* a-InZnO (In:Zn = 1:3), Zn atom (neighbours O at 2.01, 2.02, 2.02 and 2.11 Å; H at 1.80 Å; nearest metal Zn at 2.77 Å; 1.8 Å from the defect) at interstitial H (charge 0; as H on metal; nearest metals Zn at 1.8 Å, Zn at 1.8 Å, Zn at 2.4 Å, Zn at 3.0 Å and Zn at 3.1 Å): HSE06 on r2SCAN geometries (remark: a learned potential made the glass; the structure isn't a minimum in HSE06; this form is never the stable one in HSE06) site-projected s spin magnetisation (PAW sphere) -0.003 electrons, atomic p spin population (PAW sphere) 0.016 electrons, d-orbital spin population in the atom's PAW sphere 0.038 electrons
* amorphous InGaZnO4 (a-InGaZnO4), In atom (neighbours O at 2.05, 2.10, 2.11, 2.25, 2.33 and 2.64 Å; nearest metal Zn at 3.12 Å; 3.57 Å from the defect) at interstitial H (charge 0; as H on metal; nearest metals Zn at 1.7 Å, Zn at 2.7 Å, Zn at 2.8 Å, Ga at 2.9 Å and Zn at 3.0 Å): HSE06 on r2SCAN geometries (remark: a learned potential made the glass; this form is never the stable one in HSE06) site-projected s spin magnetisation (PAW sphere) -0.001 electrons, atomic p spin population (PAW sphere) -0.001 electrons, d-orbital spin population in the atom's PAW sphere 0.000 electrons
* a-InGaO (In:Ga = 1:1), H atom (neighbours In at 2.21 Å (which has 5 O); nearest O at 2.60 and 2.63 Å; H at 0.843 Å) at an O vacancy holding two H (charge +1; as H2; the missing O was bonded to 3 Ga; nearest metals Ga at 1.8 Å, Ga at 2.2 Å, Ga at 2.3 Å, Ga at 3.3 Å and In at 3.4 Å): HSE06 on r2SCAN geometries (remark: a learned potential made the glass; it may ionize in a larger cell; this form is never the stable one in HSE06) site-projected s spin magnetisation (PAW sphere) 0.046 electrons
* In-Ga-Zn oxide (amorphous, 1:2:1 metal atomic ratio), Zn atom (neighbours O at 1.95, 1.98, 2.01 and 2.04 Å; nearest metal Ga at 3.01 Å; 3.17 Å from the defect) at interstitial H (charge 0; as H on metal; nearest metals Zn at 1.6 Å, Ga at 2.6 Å, Zn at 3.2 Å, Ga at 3.4 Å and In at 3.4 Å): HSE06 on r2SCAN geometries (remark: a learned potential made the glass; the structure isn't a minimum in HSE06; this form is never the stable one in HSE06) site-projected s spin magnetisation (PAW sphere) -0.002 electrons, atomic p spin population (PAW sphere) -0.001 electrons, d-orbital spin population in the atom's PAW sphere 0.002 electrons